First-principles data

lanthanum tantalate (space group P-4m2), at the lattice parameters of LuTaO4 by HSE06@PBE => calculated minimum direct band gap 3.479 eV
ordered PbZr0.5Ti0.5O3 (space group Pmm2), initial structure: Pm by r²SCAN => ΔE (vs. Pmm2 phase) 0.00 meV/atom